First-principles data

We ran r2SCAN+D3(BJ) on Sn3S5Se (space group P31m) (-1.5% biaxial strain in the (0001) plane) and found that its unit cell dimension a is 6.289 Å, its lattice constant c is 6.084 Å, its mass density is 4.745 g/cm^3, its mean nearest-neighbor separation is 2.565 Å, its distance from tin to the closest atom in its first coordination shell is 2.551 Å and its longest Sn–neighbour distance in the first coordination sphere is 2.666 Å.